Computed values

pristine NiSi(010) in the Pnma setting with b as the smallest lattice parameter, surface Ni atom (bonded to 4 Si, and to Cl of the adsorbate; 0.2 Å above the adsorbate-free surface's top heavy atom) beside reacted SiMeCl3 (split into CH3Cl2Si (on Ni and Si) and Cl (on Si)), coverage 0.89 × 10¹⁴ cm⁻²
functional: RPBE ΔSCF on r²SCAN+rVV10 geometries
remark: its lab check passed, but had no case like this; the thin slab distorts; the surface is metastable, as it has a lower form; other products may be lower
core-level Ni 2p3/2 binding-energy shift (relative to the substrate's own line): -0.87 eV